PdCoGe2 (Pmm2) was studied in MACE-MPA-0 (machine-learned potential), where its energy of formation equals -0.17 eV/atom.
HfVO4 (P21) was studied in PET-OMat-S (machine-learned potential), where its shear modulus (Hill average) equals 84.80 GPa, its Young's modulus (Hill average) equals 222.7 GPa, its Poisson's ratio (Hill average) equals 0.313, its longitudinal speed of sound in a polycrystal equals 6.641 km/s, its transverse speed of sound in a polycrystal equals 3.465 km/s and its elastic Debye temperature equals 511.4 K.
Within PBEsol, BePr3PSe4 (P-43m) (at 2 GPa) is found to have a density of states at the Fermi level of 2.940 states/eV per atom, a spin polarisation near the Fermi level of 100 % and a largest spin moment on one atom of 1.933 μB.
Within PBE+D3+SOC, Cd2SnGeO6 (R3) (-1% biaxial strain in the (0001) plane) is found to have a mean electron mass of 0.14 m_e.
Within SevenNet-l3i5 (machine-learned potential), In5GaN6 (R3) is found to have a volume of 15.3 Å³/atom.
Within PBE, cubic chromium mononitride (remark: not the ground state) is found to have a density of 6.133 g/cm³, a mean distance to the nearest neighbour of 2.075 Å, a lattice constant a of 4.150 Å and a mean distance from the Cr site to its 6 nearest neighbours of 2.075 Å. As measured, it has a density of 6.1 g/cm³ (NaCl type, X-ray density, X-ray powder diffraction) and a = 4.138 Å (cubic).
Within r2SCAN, Ni2Cu3Al3 (C2/m) (+3% biaxial strain in the (010) plane) is found to have a lattice constant a of 8.815 Å, a lattice constant b of 3.856 Å, a density of 6.387 g/cm³, a mean distance to the nearest neighbour of 2.410 Å and a shortest distance from Ni to its first shell of neighbours of 2.394 Å.
Within r2SCAN, CoNiAs2 (P-3m1) (-1.6% uniaxial strain along [11-20]) is found to have a density of states within about 0.2 eV of the Fermi level of 0.638 states/eV per atom and a mean Fermi velocity of 4.481 10⁵ m/s.
Within SevenNet-0 (machine-learned potential), GeSiCSn (R3m) (remark: doubtful: it includes the strain energy of another functional's geometry) is found to have an energy of formation of 0.35 eV/atom.
AlB3N3P (Pmm2) was studied in revPBE+D3(BJ), where its density of states within about 0.2 eV of the Fermi level equals 0.193 states/eV per atom.
Within r2SCAN, an ultrathin sheet of carbon (+1.2% biaxial strain in its plane) is found to have an energy relative to the unstrained cell of 9.576 meV/atom and a mean in-plane stress, positive in tension of 4.867 N/m.
Within HSE06@PBE, Hf3Ge3Si6N16 (P1) is found to have a computed smallest direct gap of 4.338 eV.
GaAlO3 (R3m) (+2% biaxial strain in the (0001) plane) was studied in PBE+D4, where its mean electron mass equals 0.29 m_e.
Within r2SCAN, an ultrathin sheet of zirconium(IV) sulfide (+0.75% biaxial strain in its plane) is found to have a computed smallest direct gap of 2.046 eV.
aluminium selenide (R3) was studied in HSE06@PBE, where its computed band gap equals 2.14 eV. Experiment gives Al2Se3 (defect wurtzite, P63mc) a band gap of 3.1 eV (300 K).
Mg3Zn2O5 (R-3m) (at 2 GPa) was studied in PBE+U, where its hole mass (harmonic mean over directions) equals 1.322 m_e.